Simulation summary

We ran r2SCAN on Ca(i) in cubic BAs (F-43m) (in the lowest form on its migration path) (remark: not checked against measurements) and found that its isotropic principal value of the elastic dipole (positive if it expands the crystal) (charge +2, Fermi level at the valence band top) is 26.0 eV.
When Si-site vanadium in zinc-blende SiC (in its lowest form at each charge) is calculated with r2SCAN (remark: not checked against measurements), the isotropic principal value of the elastic dipole (positive if it expands the crystal) (charge -1, Fermi level at the valence band top) is 8.4 eV.
When Hf(Ga) in zinc-blende GaP (in its lowest form at each charge) is calculated with DD-r²SCAN (remark: not checked against measurements), the isotropic principal value of the elastic dipole (positive if it expands the crystal) (charge +1, Fermi level at the valence band top) is 7.3 eV.
When Ag(i) in cubic GaAs (in the lowest form on its migration path) is calculated with HSE06 (remark: a rival form or path lies close; the same calculation in r2SCAN missed its lab check), the isotropic principal value of the elastic dipole (positive if it expands the crystal) (charge +1, Fermi level at the valence band top) is 8.0 eV.
When Sc on Al's site in zinc-blende AlAs (F-43m) (in its lowest form at each charge) is calculated with DD-r²SCAN (remark: not checked against measurements), the isotropic principal value of the elastic dipole (positive if it expands the crystal) (charge 0) is 5.3 eV.
We ran HSE06 on Sb on Ga's site in zinc-blende GaSb (F-43m) (in its lowest form at each charge) (remark: not checked against measurements) and found that its isotropic principal value of the elastic dipole (positive if it expands the crystal) (charge +1, Fermi level at the valence band top) is 7.1 eV.
When Zn(Zr) in rock-salt ZrN is calculated with RPBE (remark: not checked against measurements), the isotropic principal value of the elastic dipole (positive if it expands the crystal) is -3.0 eV.
When Fe(Zn) in zinc-blende ZnSe (F-43m) (in its lowest form at each charge) is calculated with DD-r²SCAN (remark: not checked against measurements), the isotropic principal value of the elastic dipole (positive if it expands the crystal) (charge 0) is 0.9 eV.